DFT results

compound & space group & system & method & result \\
\hline
Zr4SnC2Se & P-6m2 & - & PET-MAD-S 1.6 (machine-learned potential) & elastic constant C44 93.48 GPa; Poisson's ratio (Hill average) 0.216; longitudinal speed of sound in a polycrystal 5.898 km/s; transverse speed of sound in a polycrystal 3.550 km/s; elastic Debye temperature 451.7 K \\
A15 Ta3Au & Pm-3n & Fe_Au, site fraction 1/8 & DFT-HSE06 & substitution energy 1.1 eV \\